Calculations on TiTaCo6 (P4/mmm) (+2.25% shear strain between [110] and [001]) with DFT (LDA) yield a mean distance to the nearest neighbour of 2.459 Å, a shortest distance from Ta to its first shell of neighbours of 2.495 Å and a longest distance from Ta to its first shell of neighbours of 2.535 Å. With MACE-MPA-0 (machine-learned potential), we obtain for the Co-Ru compound CoRu (P6₃/mmc) (remark: without LO-TO splitting) a highest zone-center phonon of 214 cm-1. Calculations on BiVC2 (P63mc) with DFT (LDA) yield a volume of 16.6 Å³/atom. With DFT-PBE, we obtain for TlNiSb₂ (thallium nickel antimonide) (P4̄m2) (on the lattice of TlAlSb2) a density of states within about 0.2 eV of the Fermi level of 0.520 states/eV per atom and a mean Fermi velocity of 4.207 10⁵ m/s. With GFN1-xTB (tight binding), we obtain for h-BN (P6₃/mmc) (-4.5% biaxial strain in the (0001) plane) (remark: doubtful) a hole mass (harmonic mean over directions) of 1.146 m_e. With DFT-PBEsol, we obtain for SnGe₃Te₄ (Cm) a lattice constant a of 12.05 Å, a lattice constant b of 8.464 Å, a lattice constant c of 4.279 Å, a density of 6.447 g/cm³, a mean distance to the nearest neighbour of 2.874 Å and a β of the conventional cell of 90.97 °. With DFT-PBEsol, we obtain for CuInSn₂O₆ (copper indium tin oxide) (Pmm2) a formation energy of -1.23 eV/atom. Calculations on SiGe (Cm) with PET-OMAD-S (machine-learned potential) yield a formation energy of 0.01 eV/atom.